Simulation summary

θ-Al2O3 [C2/m], F on O's site next to Mg on Al's site, charge -1, spin 1/2, on the O site with 3 Al at a mean 1.83 Å and the Al site with 6 O at a mean 1.93 Å, about C1 symmetry, nucleus: O with 3 Al at 1.77 to 1.80 Å, 1.77 Å from the atom with the most spin by HSE06 hybrid DFT (remark: this charge is never the stable one) → isotropic hyperfine parameter a for ¹⁷O -162 MHz, anisotropic ¹⁷O hyperfine coupling constant b (A∥ = a + 2b) -11.9 MHz, ¹⁷O NQCC 2.93 MHz, η_Q 0.33, Voronoi spin population of the atom 0.090 electrons, s-projected spin magnetization within the atom's PAW sphere 0.017 electrons
monoclinic hafnium dioxide [P2₁/c], substitutional Nb on the Hf site complexed with N at an interstitial site, charge +1, spin 1/2, about C1 symmetry, nucleus: O with 3 Hf at 2.05 to 2.08 Å and 1 O at 2.36 Å, 3.17 Å from the atom with the most spin by DD-PBE0 on HSE06 geometries (remark: this charge is never the stable one) → isotropic hyperfine parameter a for ¹⁷O -9.91 MHz, anisotropic ¹⁷O hyperfine coupling constant b (A∥ = a + 2b) -6.06 MHz, ¹⁷O NQCC -1.21 MHz, Voronoi spin population of the atom 0.033 electrons